First-principles data

MS0 gives Fe4GaN2Zn [P-6m2] a net magnetization of 0.94 μB per atom.
r2SCAN predicts that Co3Ga6Ni2Rh [I4/mmm] (using the RhCo3Ni2Al6 cell parameters) (remark: doubtful) has a net magnetization of 0.27 μB per atom.
PBEsol+SOC predicts that Fe2Hf3Ti [Amm2] has a net magnetization of 0.12 μB per atom.
PBEsol gives CuF6Sr2 [Cmce] a net magnetization of 0.11 μB per atom.
OFR2 gives Ru2Si2U [I4/mmm] (remark: not the ground state) a net magnetization of 0.41 μB per atom.
LDA gives MgMnPtRh [F-43m] a net magnetization of 1.03 μB per atom.
PBEsol gives AlCo2Cu4 [C2/m] (biaxially strained by -3% in the (001) plane) a net magnetization of 0.00 μB per atom.
AM05+U+SOC gives Cu2O4Zn [Fd-3m] a net magnetization of 0.57 μB per atom.
LDA predicts that MoAu3 [Pmmn] has a net magnetization of 0.16 μB per atom.
WC gives Ag3CoNi4 [P4mm] a net magnetization of 0.49 μB per atom.
PBEsol predicts that Co3Fe [Pmmn] (at p = 5 GPa) has a net magnetization of 0.96 μB per atom.
LDA (VWN) gives PrNiO2 [P4/mmm] a net magnetization of 0.47 μB per atom.
vdW-DF-cx predicts that Fe2Pd7Pt3 [C2/m] has a net magnetization of 0.74 μB per atom.
rMS-RPBEl predicts that Mn3O [P6322] (remark: not the ground state) has a net magnetization of 2.92 μB per atom.
WC gives CrGeIr2 [Fm-3m] a net magnetization of 0.99 μB per atom.
PBEsol+SOC predicts that PuB12 [Fm-3m] (+1% uniaxial strain along [001]) has a net magnetization of 0.28 μB per atom.
MVS predicts that Co5Si [P-62m] has a net magnetization of 1.36 μB per atom.
r2SCAN predicts that Na3O4Pu [Fmmm] (biaxially strained by +1.2% in the (001) plane) has a net magnetization of 0.38 μB per atom.
r2SCAN gives AsFePd [P4/nmm] (using the FePdP cell parameters) a net magnetization of 0.40 μB per atom.
r2SCAN predicts that Ag3CrTe4 [P-43m] has a net magnetization of 0.14 μB per atom.
PBEsol predicts that LaFe2Ga [P63/mmc] (spins ferromagnetic) has a net magnetization of 0.49 μB per atom.
PBE+U gives K2CrAs2O8 [Pba2] a net magnetization of 0.15 μB per atom.
PBEsol predicts that Fe2NiPt [P4/mmm] has a net magnetization of 1.61 μB per atom.
HSE06 gives CeCu2La3O8 [Amm2] (at p = 4 GPa) a net magnetization of 0.01 μB per atom.